CoHoTlCl$_{6}$ (P312)
functional: HSE06 hybrid DFT
remark: 4f moments left out
largest absolute integrated magnetization in any Co atomic sphere: 2.70 μB

Ag3CrI2F6 (C2/m)
functional: HSE06 hybrid DFT
largest absolute integrated magnetization in any Cr atomic sphere: 2.26 μB
largest absolute integrated magnetization in any Ag atomic sphere: 0.25 μB
largest absolute integrated magnetization in any I atomic sphere: 0.18 μB

MoBa$_{3}$NaO$_{6}$ (C2/c)
functional: HSE06 hybrid DFT
largest absolute integrated magnetization in any Mo atomic sphere: 0.50 μB

Cr$_{2}$CuO$_{4}$H (P$\bar{6}$m2)
functional: HSE06 hybrid DFT
largest absolute integrated magnetization in any Cr atomic sphere: 2.47 μB

ThKCs$_{2}$At$_{6}$ (P4/mmm)
functional: HSE06 hybrid DFT
largest absolute integrated magnetization in any Th atomic sphere: 0.44 μB

MoTa$_{3}$Se$_{2}$S$_{6}$ (Imm2)
functional: HSE06 hybrid DFT
largest absolute integrated magnetization in any Ta atomic sphere: 0.37 μB
largest absolute integrated magnetization in any Mo atomic sphere: 0.33 μB

CrGaGeO$_{6}$ (P4$_{2}$nm)
functional: HSE06 hybrid DFT
largest absolute integrated magnetization in any Cr atomic sphere: 1.10 μB

CuCaSrO$_{2}$Cl$_{2}$ (I4mm)
functional: HSE06 hybrid DFT
largest absolute integrated magnetization in any Cu atomic sphere: 0.67 μB